Computed values

Ti3Pd5 (P4/mmm), As substituting for Ti (next to 10 Pd and 4 Ti), 8.33% As; PBEsol; electronic DOS in a window of about ±0.4 eV centered on the Fermi energy: 0.828 states/eV per atom
hexagonal niobium diselenide (NbSe2) (No. 194), Si_Se defect (site 2 of 2), substitution level 1/32; HSE06+D3(BJ); electronic DOS in a window of about ±0.4 eV centered on the Fermi energy: 0.457 states/eV per atom
orthorhombic zinc gallium tin antimonide ZnGaSnSb3 (No. 44), Sn_Ga^{0} defect, supercell of 30 atoms; r2SCAN+SOC (remark: doubtful); electronic DOS in a window of about ±0.4 eV centered on the Fermi energy: 0.160 states/eV per atom
tetragonal Fe-Pt-Ni compound Fe3PtNi4 (No. 139), Ga_Pt defect, substitution level 1/4; PBEsol; electronic DOS in a window of about ±0.4 eV centered on the Fermi energy: 0.847 states/eV per atom; spin polarisation near the Fermi level: -51.76 %; net spin magnetisation per cell: 43.34 μ_B; highest spin moment of any atom: 2.784 μ_B
tetragonal lanthanum gold germanide LaAu2Ge2 (No. 139), Zn_Au defect, substitution level 1/10; r2SCAN; electronic DOS in a window of about ±0.4 eV centered on the Fermi energy: 0.260 states/eV per atom
trigonal Ag-Cu-In compound Ag8CuIn5 (No. 156); PBEsol+D3(BJ); electronic DOS in a window of about ±0.4 eV centered on the Fermi energy: 0.312 states/eV per atom
Sc2TiNbGe2 (P-4m2), Ta substituting for Sc, 1 in 8; HSE06; electronic DOS in a window of about ±0.4 eV centered on the Fermi energy: 0.494 states/eV per atom
tetragonal Mg-Pt-Ag compound Mg3Pt12Ag (No. 123), In_Mg defect (site 1 of 2), substitution level 1/6; r2SCAN+SOC; electronic DOS in a window of about ±0.4 eV centered on the Fermi energy: 0.749 states/eV per atom